Computed values

When Mn2Fe3Co3 (Pmm2) is calculated with PBE (remark: doubtful), the magnetic moment per atom is 0.28 μ_B/atom.